PdTa8 in I4/mmm, #139, (100) slab, 4.8 Å slab | DFT (r2SCAN) | mean nearest-neighbour (NN) spacing 2.710 Å | extent of the slab's atomic coordinates along the surface normal 2.893 Å | minimum nearest-neighbour distance 2.689 Å
BaCoO6Os in P312, #149, (11-20) slab, 7.6 Å slab | DFT (r2SCAN) | mean nearest-neighbour (NN) spacing 1.894 Å | extent of the slab's atomic coordinates along the surface normal 7.338 Å | minimum nearest-neighbour distance 1.686 Å
Mg2PdY in Cmcm, #63, (001) slab, 4.1 Å slab | DFT (r2SCAN) | mean nearest-neighbour (NN) spacing 2.750 Å | extent of the slab's atomic coordinates along the surface normal 3.029 Å | minimum nearest-neighbour distance 2.693 Å
CuSn2Sr in Cmcm, #63, (001) slab, 9.0 Å slab | DFT-PBEsol | mean nearest-neighbour (NN) spacing 2.797 Å | extent of the slab's atomic coordinates along the surface normal 7.357 Å | minimum nearest-neighbour distance 2.565 Å
GaMgPd in P-62m, #189, (10-10) slab, 8.5 Å slab | DFT (r2SCAN) | mean nearest-neighbour (NN) spacing 2.605 Å | extent of the slab's atomic coordinates along the surface normal 6.546 Å | minimum nearest-neighbour distance 2.530 Å
GeHfTi in I4/mmm, #139, (001) slab, 14.7 Å slab | DFT (r2SCAN) | mean nearest-neighbour (NN) spacing 2.708 Å | extent of the slab's atomic coordinates along the surface normal 12.17 Å | minimum nearest-neighbour distance 2.673 Å
VRh in Cmmm, (100) surface, 8.6 Å film | DFT (r2SCAN) | mean nearest-neighbour (NN) spacing 2.424 Å | extent of the slab's atomic coordinates along the surface normal 7.878 Å | minimum nearest-neighbour distance 2.223 Å
InPdTi in P6_3/mmc, #194, (10-10) slab, 8.0 Å slab | DFT (r2SCAN) | mean nearest-neighbour (NN) spacing 2.655 Å | extent of the slab's atomic coordinates along the surface normal 6.919 Å | minimum nearest-neighbour distance 2.606 Å